MgAl2Te4 (I-4)
functional: r²SCAN
non-SOC r2SCAN band gap: 2.61 eV

Cl6 Eu1 Fr2 Li1 (Fm$\bar{3}$m, no. 225)
functional: r²SCAN+rVV10
magnetization M: 0.6 μ_B/atom

Br7 Ir1 Te7 (P$\bar{1}$, no. 2), 193Ir Mössbauer resonance
functional: r²SCAN+rVV10
Ir Mössbauer isomer shift with respect to iridium metal: -0.69 mm/s

V9Mn2 (C2/m)
functional: r²SCAN
shortest V–Mn bond length: 2.46 angstrom
shortest V–V bond length: 2.49 angstrom

Li2 O4 Os1 (P$\bar{1}$, no. 2)
functional: HSE06
calculated direct gap E$_g$^dir: 1.96 eV

Mn1 O4 Rb1 V1 (P6$_3$, no. 173)
functional: r²SCAN+U
magnetization M: 0.4 μ_B/atom

Ba1 P2 Pd8 (C2/m, no. 12)
functional: r²SCAN
mean Ba Bader volume: 22.7 Å^3
mean Pd Bader volume: 16.7 Å^3
mean P Bader volume: 13.7 Å^3

Na8OBr3Cl3 (R-3m)
functional: r²SCAN+rVV10
electric field gradient V$_{zz}$ at O: -0.31 ×10²¹ V/m²
oxygen electric field gradient (EFG) asymmetry parameter: 0.00
abs(C$_Q$) for O: 0.193 MHz
maximum oxygen nuclear quadrupole resonance (NQR) frequency: 0.058 MHz
electric field gradient V$_{zz}$ at Br: 3.47 ×10²¹ V/m²
bromine electric field gradient (EFG) asymmetry parameter: 0.93